Compound; Symmetry; System; Theory; Remark; Result
gas-phase dissociative electron attachment e⁻ + SiH2Ph → SiH2⁻ + Ph; -; -; PBE0-D3(BJ)//ωB97X-D3(BJ); not checked against measurements; thermochemical reaction threshold ΔE(0 K) 2.16 eV
low-density a-InGaZnO4 (ρ = 5.24 g/cm³); -; "Ga atom (bonded to 4 O; 3.91 Å from the defect) at an O vacancy holding two H (charge +2; as one H on metal and a hydroxyl; the missing O was bonded to 2 Ga and 2 Zn; nearest metals Ga at 1.8 Å, Ga at 1.9 Å, Zn at 2.6 Å, Zn at 3.4 Å and Zn at 3.6 Å)"; DFT-r2SCAN; "such values missed their lab check; a learned potential made the glass; includes a lasting rearrangement of the glass"; "quadrupole interaction constant C_Q of the ⁷¹Ga nucleus 17.2 MHz; quadrupole asymmetry parameter η 0.40"
Al2 Au1; Fm-3m; N diffusing interstitially, at 1 bar N2, assuming a dilute solution and no compound formation; RPBE + harmonic transition-state theory on rescaled r2SCAN geometries and vibrations; not checked against measurements; "log10 P (permeability in atoms/m/s, T = 100 °C) -8.9; log10 P (permeability in atoms/m/s, T = 400 °C) 3.2; log10 P (permeability in atoms/m/s, T = 800 °C) 8.9"
porous organosilicate glass (SiCOH) with two methyl groups to three Si (modelled as Si27C18O45H54); -; one CO2 molecule, at one cell's bottleneck, centred 2.5 Å from the nearest atom of the undisturbed glass, closest contact O to H 2.64 Å; transition-state theory on r2SCAN+rVV10; "not checked against measurements; the glass is a bond-switching model; one of the path's saddles is unconfirmed, so the barrier may be too low; uncertain by an order of magnitude or more; a real film may be far more permeable"; "log10 of that cell's dilute-gas permeability in mol/(m s Pa) at 200 °C -11.4; log10 of that cell's dilute-gas permeability in mol/(m s Pa) at 400 °C -12.0"
NH2 adsorbed on Ru(0001) precovered with 1.3 chd per nm²; -; 1.59 nm² cell, chd: 1,3-cyclohexadiene; optB88-vdW//rev-vdW-DF2; "the same calculation in rev-vdW-DF2 missed its lab check on clean surfaces; the search may have missed a lower arrangement of the layer; the clean surface's cell may differ in width"; ΔΔE_ads vs. clean surface (positive = weaker binding) 0.11 eV
gaseous IrF3; -; name: iridium trifluoride; B2GP-PLYP-D3(BJ)//ωB97X-D3(BJ); "not checked against measurements; an electronic state is unsure"; IP_vert 11.14 eV
monoclinic Ga2O3; -; Be diffusing interstitially, path: the lowest for long-range travel along one line, charge +2; DFT-r2SCAN; not checked against measurements; "migration energy E_m at ΔV/V_0 = -1.5% (hydrostatic) 0.903 eV; migration energy E_m at ΔV/V_0 = +1.5% (hydrostatic) 0.843 eV; E_m at -2% biaxial (001) in-plane strain 1.030 eV; E_m at +2% biaxial (001) in-plane strain 0.751 eV; E_m under [100] uniaxial stress at -1% strain 0.876 eV; E_m under [100] uniaxial stress at +1% strain 0.874 eV"
the gas-phase reaction Ga(EtCp)3 → Ga(EtCp)2 + EtCp; -; -; a collision-limit estimate on ωB97M(2)//PBE0-D3(BJ); not checked against measurements; "log₁₀ of the upper-bound high-pressure-limit rate coefficient in s⁻¹ at 200 °C -7.7; log₁₀ of the upper-bound high-pressure-limit rate coefficient in s⁻¹ at 300 °C -2.5; log₁₀ of the upper-bound high-pressure-limit rate coefficient in s⁻¹ at 400 °C 1.1"
bixbyite In2O3; Ia-3; interstitial K, with the pure elements as reservoirs; DFT-HSE06; "a lower state may be missing; not checked against measurements"; "formation energy (E_F = E_g/2) 1.51 eV; most stable charge state with the Fermi level at midgap 1 e; ΔE_f(q = +1) with the Fermi energy at the VBM 0.21 eV"
Re substituting for Mo at the Σ9 (114)[1-10] symmetric tilt grain boundary in bcc Mo; -; GB coverage: 1 Re/(0.21 nm²), loading: tension along the GB normal, T: 0 K, lateral lattice: fixed, bicrystal: 36 sites, min. width: 4.5 Å, GB spacing: 14 Å; RPBE; "not checked against measurements; usually a few % past an instability"; ideal tensile strength (maximum normal stress) 28.8 GPa
gaseous isopropoxodimethylgallium (GaMe2(OiPr)); -; C atom (bonded to H, O and 2 C), isolated molecule; HSE06 ΔSCF on r2SCAN+rVV10 geometries; its lab check passed, but lacked some of these elements; "E_B(C 1s) (E_vac = 0, calibrated to one experimental line) 291.66 eV; shift in C 1s core ionisation energy relative to carbon attached to 4 H in CH4 gas 0.82 eV"
alpha-Al2O3; -; N_O-V_O pair, charge +2, spin 1/2, about C1 symmetry, nucleus: O with 4 Al at 1.86 to 2.03 Å, 2.5 Å from the atom with the most spin; r2SCAN on HSE06 geometries; in a test radical the isotropic part was over 25% off the all-electron value; "isotropic hyperfine interaction with the oxygen-17 nucleus -11.1 MHz; anisotropic ¹⁷O hyperfine coupling constant b (A∥ = a + 2b) -5.70 MHz"
B3-type AlN:Zr with cation-site occupancies of 6.25% Zr and 2.08% compensating vacancies; -; σ = 0, single SQS configuration, Al44Zr3N48; r2SCAN+rVV10; -; "ECN of Al 4.0; mean bond distance of Al to its bonded neighbours 1.894 Å; ECN of Zr 3.9; mean bond distance of Zr to its bonded neighbours 2.047 Å; ECN of N 3.9; mean bond distance of N to its bonded neighbours 1.900 Å"
Al2 Cu1; I4/mcm; H atoms randomly occupying interstitial sites, 11.9 defects per 100 lattice sites, static lattice, directionally averaged; LDA + Kubo-Greenwood on PBEsol geometries; not checked against measurements; "residual (zero-temperature) resistivity 19.9 μΩ·cm; residual electrical resistivity normalized by defect concentration 1.7 μΩ cm per % of sites"
gas-phase reaction AlCl2(SH) → AlCl2 + SH; -; -; PBE0-D3(BJ); not checked against measurements; "BDE at 298 K 379.6 kJ/mol; entropy of reaction at 298 K and 1 bar 147 J/(mol K)"
Si-Si bond oxidation by H2O2 in water (silicon cluster model SiH(SiH3)2-SiH3); -; 1 M etchant, +3 explicit H2O, multi-step oxidation; ωB97M-V/C-PCM//B3LYP-D4; "this method missed its lab check; in ωB97M-V/SMD it lies below a neighboring minimum, so is no barrier from that side"; Gibbs activation energy ΔG‡ of TS1 measured from the separate reactants (2 H transfers with formation of the Si-O bond, 25 °C) 110.1 kJ/mol
4H-SiC; P6_3mc; As_Si-F_i pair, lowest formation energy configuration for each q; DFT-HSE06; "the pair may not be bound; not checked against measurements"; "lowest eigenvalue of the elastic dipole tensor in charge state +2, with the Fermi level at the VBM (positive for lattice expansion) 11.7 eV; intermediate principal double-force moment of the defect (elastic dipole, positive = expansive), charge +2, Fermi level at the top of the valence band 12.0 eV; highest principal component of the elastic dipole tensor, P_max (charge state +2, Fermi level at the valence band maximum, positive for expansion of the host) 28.2 eV"
zincite (ZnO); -; Cu_Zn-H_i pair, charge 0, atom: Zn with 4 O at 1.96 to 1.99 Å and 1 Cu at 2.67 Å, 2.7 Å from the defect; DFT-r2SCAN; -; "ground-state Bader charge of Zn 1.26 e; change in Zn Bader charge relative to the perfect crystal -0.01 e"
As1 Ga1; F-43m; ordered P-for-As substitution (1 per 8 As sites), cell formula Ga8As7P, SG F-43m, charge 0, tensile axis [111], other σ_ij = 0; RPBE; "not checked against measurements; earlier instabilities weren't tested"; "ideal tensile strength (ITS, first local maximum in true stress) 9.82 GPa; engineering tensile strain at peak stress 14 %; solute-induced relative change in the host's ideal strength in tension 2.6 %"
cubic SiP2; -; DFT-r2SCAN optimised crystal structure; DFT-HSE06; -; "ballistic conductance per unit area across the (001) plane 0.117 ×10¹⁵ S/m²; ballistic conductance per unit area across the (110) plane 0.123 ×10¹⁵ S/m²; ballistic conductance per unit area across the (111) plane 0.124 ×10¹⁵ S/m²"
polar orthorhombic (Pca21) HfO2 with Ba on 3.12% of the cation sites and compensating vacancies on 1.56% of the O sites; -; ε = +1% (biaxial), (111) film, Hf31BaO63 SQS supercell, uniform P reversal along the tetragonal-mediated path; r2SCAN+rVV10; "this method missed its lab check; the tetragonal structure is distorted; real films switch at far lower fields"; "intrinsic coercive field from the maximum slope of the switching path, forward 19.8 MV/cm; intrinsic coercive field from the maximum slope of the switching path, backward 9.3 MV/cm"
reaction Ti(CH3)2Cp2* → Ti(cyclo[CCHCHCHCH])(CH3)2(Cp)* + H* on Al-terminated Al3Ti(110) precovered with 2.7 CH3CH(CH2)CH3 per nm²; -; 1.87 nm² of surface per periodic cell; RPBE//rev-vdW-DF2; the barrier may be too high, as the path starts above the reactants' lowest state; transition-state energy referenced to the vapor-phase reactant 3.07 eV
Cu; Fm-3m; Mo_Cu–P_Cu defect pair, 108-atom host supercell; DFT-r2SCAN; this method missed its lab check on indium's pairs in Cu and Ag; binding energy (most stable structure identified, positive for attraction and negative for repulsion) 0.437 eV
the gas-phase reaction TaF5(PMe3) → TaF5 + PMe3; -; -; a collision-limit estimate on CCSD(T)//PBE0-D3(BJ); not checked against measurements; "log₁₀ of the upper-bound high-pressure-limit rate coefficient in s⁻¹ at 200 °C 4.0; log₁₀ of the upper-bound high-pressure-limit rate coefficient in s⁻¹ at 300 °C 6.3; log₁₀ of the upper-bound high-pressure-limit rate coefficient in s⁻¹ at 400 °C 7.9"
Al1 Ir1; Pm-3m; -; DFT-r2SCAN; not checked against measurements; bulk ballistic G/A along [110] (T = 300 K) 0.306 ×10¹⁵ S/m²
polar orthorhombic Pca2₁ Hf0.5Zr0.5O2 with Y on an Hf site paired with a vacant O site at the 180° domain wall on (010); -; tetragonal displacement pattern kept, polar layers unshifted, cations ordered on alternate (001) planes, +1 charge state, defect at (x, y, z) = (0, 0, 0) and (0.25, -0.25, 0.25) of the nonpolar parent cell, 3-fold O site, areal defect density 1/(53 Å²) on the wall, which moves with no O leaving its cation tetrahedron; r2SCAN+rVV10; not checked against measurements; E_b of the pristine domain wall (same wall area) 0.141 eV
Y-substituted Al0.67Sc0.33N in the layered hexagonal phase, kept flat, with Y at 8.33% cation-site occupancy; -; in-plane cell vectors of the wurtzite phase's (0001) plane scaled by -1% biaxial strain, one special quasi-random Al28Sc16Y4N48 cell; r2SCAN+rVV10; not checked against measurements; energy relative to the wz film 288.3 meV per formula unit
wurtzite AlN; P6_3mc; As_N, charge +3, spin 1/2, about C1 symmetry, nucleus: Al with 3 N at 1.82 to 1.85 Å and 1 As at 2.51 Å, 2.51 Å from the atom with the most spin; DFT-HSE06; -; "e²qQ/h of ²⁷Al 21.6 MHz; η 0.22; Voronoi spin population of the atom 0.054 electrons; local p-channel spin population (PAW-sphere projection) 0.012 electrons; atomic d spin population ρ_d (PAW sphere) 0.008 electrons"
AlH(CH3)* → AlH* + CH3* on Al/Rh-terminated RhAl(110); -; -; harmonic transition-state theory on optB88-vdW//rev-vdW-DF2; "the same calculation in rev-vdW-DF2 missed its lab check on barriers; a bond is so stretched that an adsorbate may be little more than its pieces; the barrier may be far too high, as the path may not begin at the reactant's lowest pose"; "200 °C forward rate constant, log10(k/s⁻¹) -1.3; 300 °C forward rate constant, log10(k/s⁻¹) 1.0; 400 °C forward rate constant, log10(k/s⁻¹) 2.7"
surface decomposition of SiF2I2* to SiFI2* + F* on the Si termination of tetragonal-phase WSi2(112); -; -; harmonic transition-state theory on r2SCAN+rVV10//rev-vdW-DF2; "the same calculation in rev-vdW-DF2 missed its lab check on barriers; a lower path, on which other bonds change too, may exist"; "200 °C forward rate constant, log10(k/s⁻¹) 3.7; 300 °C forward rate constant, log10(k/s⁻¹) 5.3; 400 °C forward rate constant, log10(k/s⁻¹) 6.5; log10 of the reactive sticking probability at 300 °C -7.2"
SiH2F* on Si/Ti-terminated Ti5Si3(0001); -; -; rev-vdW-DF2; the program warned about an electronic state; "q_ads (Bader) -0.78 e; adsorption-induced work function shift Δφ for a surface area of 1.44 nm² per adsorbate 0.24 eV; wavenumber of the stiffest harmonic adsorbate mode 1649 cm^-1"
surface reaction C2H4_ads → CH2CH_ads + H_ads on Ir(111) with 7.8 × 10¹⁴ cm⁻² of preadsorbed CH; -; 1.03 nm² of surface per periodic cell; r2SCAN+rVV10//rev-vdW-DF2; the same calculation in rev-vdW-DF2 missed its lab check on clean surfaces' barriers; "activation energy (E_a) relative to the adsorbed reactant state 0.46 eV; transition-state energy relative to the separately adsorbed products 0.50 eV; TS energy shift, covered minus clean surface, gas-referenced 0.64 eV"